| Crystal | Symmetry | Case | Method | Result |
|---|---|---|---|---|
| Ba₄O₁₆TeW₃ | P4̄ | neutral Va(O) | DFT (r2SCAN) | vacancy-induced change in total magnetic moment 0.00 Bohr magnetons |
| Ba₂Cl₇Sc | P4₂/m | - | DFT (r2SCAN) | ρ 3.03 g/cm^3; energy above the convex hull of competing phases 61 meV atom⁻¹; cohesive energy 4.41 eV per atom |
| AgO₂₄Zn₂₃ | C2/m | - | r²SCANh | calculated band-gap energy 1.2 eV |
| (101̄0)-oriented B₃₀CrNb₁₄ surface | P6/mmm | - | DFT (r2SCAN) | E_surf 2.7 J/m^2 |
| CsMo6S12 | P-1 | - | DFT (r2SCAN) | formation enthalpy -0.9 eV per atom |
| YOBr | C2/m | - | DFT (r2SCAN) | formation enthalpy -3.2 eV per atom |
| tellurium disulfide | R3̄m | - | the study of doping limits (r²SCAN+rVV10, against HSE06's band edges) | depth of the n-type pinning level below the bottom of the conduction band 0.13 eV; VBM-referenced Fermi energy at the hole-doping limit 0.78 eV |
| BeCa₇La₁₆O₄₈Sn₈ | P1 | - | hybrid DFT (HSE06) | formation enthalpy -2.9 eV per atom |